Calculated properties

the gas-phase reaction AlH2(CF3) → AlH(CF3) + H was studied in a collision-limit estimate on CCSD(T)//PBE0-D3(BJ) (remark: not checked against measurements), where its log10 of an upper bound on the high-pressure rate constant in s⁻¹ (200 °C) equals -22.8, its log10 of an upper bound on the high-pressure rate constant in s⁻¹ (300 °C) equals -15.9 and its log10 of an upper bound on the high-pressure rate constant in s⁻¹ (400 °C) equals -11.1.

Within a collision-limit estimate on PBE0-D3(BJ), the gas-phase reaction BiCl2I → BiCl2 + I (remark: not checked against measurements) is found to have a log10 of an upper bound on the high-pressure rate constant in s⁻¹ (200 °C) of -5.5, a log10 of an upper bound on the high-pressure rate constant in s⁻¹ (300 °C) of -1.7 and a log10 of an upper bound on the high-pressure rate constant in s⁻¹ (400 °C) of 1.0.

Within a collision-limit estimate on r2SCAN-D4//PBE0-D3(BJ), the gas-phase reaction [Ge(OMe)2]2 → 2 Ge(OMe)2 (remark: not checked against measurements) is found to have a log10 of an upper bound on the high-pressure rate constant in s⁻¹ (200 °C) of 8.3, a log10 of an upper bound on the high-pressure rate constant in s⁻¹ (300 °C) of 10.2 and a log10 of an upper bound on the high-pressure rate constant in s⁻¹ (400 °C) of 11.6.

Within a collision-limit estimate on r2SCAN-D4//PBE0-D3(BJ), the gas-phase reaction Mn2(CO)10 → 2 Mn(CO)5 (remark: not checked against measurements; the dimer is a loose pair) is found to have a log10 of an upper bound on the high-pressure rate constant in s⁻¹ (200 °C) of 3.5, a log10 of an upper bound on the high-pressure rate constant in s⁻¹ (300 °C) of 6.6 and a log10 of an upper bound on the high-pressure rate constant in s⁻¹ (400 °C) of 8.7.

Within a collision-limit estimate on PBE0-D3(BJ), the gas-phase reaction SnCl2(NHMe2) → SnCl2 + HNMe2 (remark: not checked against measurements) is found to have a log10 of an upper bound on the high-pressure rate constant in s⁻¹ (200 °C) of 6.2, a log10 of an upper bound on the high-pressure rate constant in s⁻¹ (300 °C) of 8.3 and a log10 of an upper bound on the high-pressure rate constant in s⁻¹ (400 °C) of 9.8.

Within a collision-limit estimate on PBE0-D3(BJ), the gas-phase reaction ReCp(CO)3 → ReCp(CO)2 + CO (remark: not checked against measurements) is found to have a log10 of an upper bound on the high-pressure rate constant in s⁻¹ (200 °C) of -15.8, a log10 of an upper bound on the high-pressure rate constant in s⁻¹ (300 °C) of -10.0 and a log10 of an upper bound on the high-pressure rate constant in s⁻¹ (400 °C) of -5.8.

Within a collision-limit estimate on PBE0-D3(BJ), the gas-phase reaction PMe2Et → PMe2 + Et (remark: not checked against measurements) is found to have a log10 of an upper bound on the high-pressure rate constant in s⁻¹ (200 °C) of -11.8, a log10 of an upper bound on the high-pressure rate constant in s⁻¹ (300 °C) of -6.3 and a log10 of an upper bound on the high-pressure rate constant in s⁻¹ (400 °C) of -2.5.

Within a collision-limit estimate on CCSD(T)//PBE0-D3(BJ), the gas-phase reaction CuF2 → CuF + F (remark: not checked against measurements; a large T1 diagnostic) is found to have a log10 of an upper bound on the high-pressure rate constant in s⁻¹ (200 °C) of -24.2, a log10 of an upper bound on the high-pressure rate constant in s⁻¹ (300 °C) of -17.1 and a log10 of an upper bound on the high-pressure rate constant in s⁻¹ (400 °C) of -12.1.